First-principles data

* In2 La4 S1 in C2/m: DFT-r2SCAN absolute value of eQV_zz/h at the sulfur nucleus 0.887 MHz, maximum sulfur nuclear quadrupole resonance (NQR) frequency 0.447 MHz
* monoclinic C₁₃H₉AgN₄O₃ in Cc: r2SCAN+rVV10 mean Bader atomic volume of silver 21.6 Å^3, mean Bader atomic volume of carbon 9.6 Å^3, mean Bader atomic volume of oxygen 16.0 Å^3, mean Bader atomic volume of nitrogen 11.2 Å^3, mean Bader atomic volume of hydrogen 5.8 Å^3
* Ba10 O20 Ru4 Ti1 in Fmm2: DFT-r2SCAN formation energy per atom -2.5 eV atom⁻¹
* Ca1 Ga1 Ge1 Y1 in Amm2: DFT-r2SCAN slope of ln(magnetic moment) vs. ln(volume) -0.04, bulk modulus B 62.3 GPa
* Ir1 Nb1 Ru1 Zn1 in F$\bar{4}$3m: DFT-r2SCAN Zn 3d PDOS per atom integrated over occupied states 10, band center ε_3d − E$_F$ of occupied Zn states -7.68 eV
* Au2 Cu1 Ge1 Te4 in I$\bar{4}$: r2SCAN+rVV10 V/N 28 A^3/atom
* Ga2 Mn1 Ni2 in P$\bar{3}$m1: DFT-r2SCAN plasma frequency 5.71 eV, rms Fermi velocity ⟨v_F²⟩^(1/2) 6.57 ×10⁵ m/s, electrical resistivity times electron MFP 10.2 ×10⁻¹⁶ Ω m², plasma frequency along the direction where it is lowest 5.54 eV, largest principal plasma frequency 6.03 eV, figure of merit ρλ along the optimal transport axis 9.39 ×10⁻¹⁶ Ω m²
* CaBi2 in I41/amd: r2SCAN+rVV10 Bi 6s PDOS per atom integrated over occupied states 1.9, band center ε_6s − E$_F$ of occupied Bi states -10.93 eV, Bi 6p PDOS per atom integrated over occupied states 3.7, band center ε_6p − E$_F$ of occupied Bi states -2.56 eV